First-principles data

With PBEsol, we obtain for a substitutional Ge impurity at the Al site (Ge<sub>Al</sub>) (next to 9 Al and 3 Mn) in Mn<sub>5</sub>Al<sub>8</sub> (R3m) (1 in 16) a lattice constant a of 12.51 Å, a lattice constant c of 7.588 Å, a mean distance from the doped site to its 12 nearest neighbours of 2.582 Å and a change in volume per atom of 0.368 %.

With PBEsol, we obtain for wolframite-type scandium niobate (P2/c) a lattice constant a of 4.808 Å, a lattice constant b of 5.664 Å and a lattice constant c of 5.072 Å.

Calculations on SnGe<sub>2</sub>Si<sub>5</sub> (Pmm2) with r2SCAN yield a lattice constant a of 3.979 Å, a lattice constant b of 3.982 Å and a lattice constant c of 11.30 Å.

Calculations on Mg<sub>2</sub>ScZn (I4/mmm) with r2SCAN yield a lattice constant a of 4.566 Å and a lattice constant c of 15.50 Å.

Calculations on a substitutional Al impurity at the Si site (Al<sub>Si</sub>) (site 7 of 8) in RuCoNi<sub>6</sub>Si<sub>8</sub> (Pm) (1 in 16) with r2SCAN yield a lattice constant a of 5.868 Å, a lattice constant b of 3.112 Å, a lattice constant c of 10.62 Å, a mean distance from the doped site to its 8 nearest neighbours of 2.470 Å and a change in volume per atom of 0.515 %.

Calculations on a substitutional Ge impurity at the Si site (Ge<sub>Si</sub>) (next to 6 Ti) in WTi<sub>5</sub>C<sub>4</sub>Si<sub>2</sub> (P3m1) (1 in 8) with r2SCAN yield a lattice constant a of 3.075 Å, a lattice constant c of 17.53 Å, a mean distance from the doped site to its 6 nearest neighbours of 2.711 Å and a change in volume per atom of 0.298 %.

With r2SCAN, we obtain for Al<sub>2</sub>BAs<sub>3</sub> (Imm2) a lattice constant a of 3.769 Å, a lattice constant b of 11.43 Å and a lattice constant c of 5.465 Å.

Calculations on La<sub>3</sub>Pd<sub>4</sub>Ge<sub>4</sub> (C2/m) with PBEsol yield a lattice constant a of 5.989 Å, a lattice constant b of 25.18 Å and a lattice constant c of 4.146 Å.

Calculations on a 2D sheet of TaMoSe<sub>4</sub> with r2SCAN yield a lattice constant a of 3.398 Å, a lattice constant b of 11.74 Å and a height between the outermost atoms of 3.398 Å.

Calculations on a substitutional Bi impurity at the Ta site (Bi<sub>Ta</sub>) in A15 Ta<sub>3</sub>Au (Pm-3n) (1 in 24) with r2SCAN yield a lattice constant a of 5.234 Å, a mean distance from the doped site to its 14 nearest neighbours of 3.104 Å and a change in volume per atom of 1.348 %.

With PBEsol, we obtain for Hf substituting for Nb (8-fold site) in Nb6Fe7 (R-3m) (16.7% Hf) a lattice constant a of 4.813 Å, a lattice constant c of 26.67 Å, a mean distance from the doped site to its 8 nearest neighbours of 2.705 Å and a change in volume per atom of 1.663 %.

With HSE06, we obtain for a substitutional Cu impurity at the Zn site (Cu<sub>Zn</sub>) in Mg<sub>2</sub>ZnSSe<sub>2</sub> (Cmc2<sub>1</sub>) (1 in 8) a lattice constant a of 12.28 Å, a lattice constant b of 7.105 Å, a lattice constant c of 6.602 Å, a mean distance from the doped site to its 4 nearest neighbours of 2.389 Å and a change in volume per atom of -0.173 %.

With r2SCAN, we obtain for a substitutional Mn impurity at the Cu site (Mn<sub>Cu</sub>) in CsCu<sub>4</sub>S<sub>3</sub> (P4/mmm) (1 in 16) a lattice constant a of 3.946 Å, a lattice constant c of 9.777 Å, a mean distance from the doped site to its 4 nearest neighbours of 2.382 Å and a change in volume per atom of 0.802 %.

With r2SCAN, we obtain for Sc<sub>4</sub>RuZnGa<sub>2</sub> (R-3m) a lattice constant a of 4.662 Å and a lattice constant c of 22.78 Å.

Calculations on Zn<sub>2</sub>CdHgSe<sub>4</sub> (I-42m) with HSE06 yield a lattice constant a of 5.902 Å, a lattice constant c of 11.97 Å, a density of 6.047 g/cm³, a mean distance to the nearest neighbour of 2.530 Å and a mean distance from Se to its 4 nearest neighbours of 2.571 Å.

Calculations on RuLaBa$_{2}$O$_{6}$ (R$\bar{3}$) with r2SCAN (remark: not the ground state) yield a lattice constant a of 6.085 Å and a lattice constant c of 14.68 Å.

With r2SCAN, we obtain for a substitutional P impurity at the Si site (P<sub>Si</sub>) in rutile-type silica (1 in 8) a lattice constant a of 4.213 Å, a lattice constant c of 2.693 Å, a mean distance from the doped site to its 6 nearest neighbours of 1.848 Å and a change in volume per atom of 2.271 %.

With r2SCAN, we obtain for a substitutional Rb impurity at the Ba site (Rb<sub>Ba</sub>) in BaTi<sub>2</sub>HfO<sub>6</sub> (Pmn2<sub>1</sub>) (1 in 4) a lattice constant a of 7.884 Å, a lattice constant b of 5.643 Å, a lattice constant c of 5.466 Å, a mean distance from the doped site to its 8 nearest neighbours of 2.768 Å and a change in volume per atom of -0.984 %.

Calculations on SnSiGe<sub>2</sub> (C222) with HSE06 yield a lattice constant a of 5.846 Å, a lattice constant b of 17.38 Å and a lattice constant c of 5.830 Å.

Calculations on a substitutional Na impurity at the Zn site (Na<sub>Zn</sub>) in ilmenite-type zinc metasilicate (1 in 8) with r2SCAN yield a lattice constant a of 4.756 Å, a lattice constant c of 13.84 Å, a mean distance from the doped site to its 3 nearest neighbours of 2.115 Å and a change in volume per atom of 0.807 %.

Calculations on Tl<sub>2</sub>HgSe<sub>2</sub> (P2<sub>1</sub>/c) with r2SCAN yield a lattice constant a of 4.233 Å, a lattice constant b of 11.61 Å and a lattice constant c of 6.388 Å.

Calculations on Pd2Ni3GeSi3 (Amm2) with r2SCAN yield a lattice constant a of 3.581 Å, a lattice constant b of 10.81 Å, a lattice constant c of 6.014 Å, a density of 7.789 g/cm³, a mean distance to the nearest neighbour of 2.382 Å and a mean distance from Pd to its 5 nearest neighbours of 2.520 Å.

Calculations on a substitutional Te impurity at the P site (Te<sub>P</sub>) (site 5 of 5) in InGa<sub>2</sub>B<sub>2</sub>P<sub>5</sub> (R3m) (1 in 15) with r2SCAN yield a lattice constant a of 3.668 Å, a lattice constant c of 46.69 Å, a mean distance from the doped site to its nearest neighbour of 2.275 Å and a change in volume per atom of 2.257 %.

With r2SCAN, we obtain for Sb substituting for S in Ga2S2Te (I41md) (1 in 12) a lattice constant a of 7.165 Å, a lattice constant c of 10.46 Å, a mean distance from the doped site to its 3 nearest neighbours of 2.627 Å and a change in volume per atom of 2.943 %.

With PBEsol, we obtain for a substitutional Cd impurity at the Pd site (Cd<sub>Pd</sub>) in Fe<sub>12</sub>PtPd<sub>3</sub> (Im-3m) (1 in 6) a lattice constant a of 7.359 Å, a mean distance from the doped site to its 12 nearest neighbours of 2.630 Å and a change in volume per atom of 0.547 %.

Calculations on a substitutional Na impurity at the Cu site (Na<sub>Cu</sub>) in auricupride (AuCu<sub>3</sub>) (1 in 24) with r2SCAN yield a lattice constant a of 3.755 Å, a mean distance from the doped site to its 12 nearest neighbours of 2.730 Å and a change in volume per atom of 1.724 %.

Calculations on WMoO<sub>4</sub> (C2/m) with r2SCAN yield a lattice constant a of 14.51 Å, a lattice constant b of 2.835 Å and a lattice constant c of 10.03 Å.

Calculations on Mg<sub>3</sub>Pt<sub>2</sub>PdGa<sub>3</sub> (P-62m) with r2SCAN yield a lattice constant a of 6.940 Å, a lattice constant c of 3.610 Å, a density of 8.588 g/cm³, a mean distance to the nearest neighbour of 2.643 Å and a shortest distance between two atoms of 2.574 Å.

Calculations on Zr<sub>4</sub>FeNiAs<sub>2</sub> (Pm) with r2SCAN yield a lattice constant a of 5.351 Å, a lattice constant b of 3.709 Å, a lattice constant c of 7.570 Å, a density of 7.382 g/cm³, a mean distance to the nearest neighbour of 2.542 Å and a mean distance from Zr to its 7 nearest neighbours of 2.800 Å.

With r2SCAN+D3(BJ), we obtain for Ta2Sn3Se10 (P-3m1) a lattice constant a of 3.696 Å and a lattice constant c of 31.12 Å.

Calculations on InAlBP<sub>3</sub> (Pmn2<sub>1</sub>) with r2SCAN yield a lattice constant a of 3.716 Å, a lattice constant b of 11.44 Å and a lattice constant c of 5.283 Å.

Calculations on Hg<sub>2</sub>ZnTe<sub>3</sub> (Cc) with HSE06 yield a lattice constant a of 7.853 Å, a lattice constant b of 13.63 Å, a lattice constant c of 7.853 Å, a density of 7.114 g/cm³, a mean distance to the nearest neighbour of 2.723 Å and a β of the conventional cell of 109.3 °.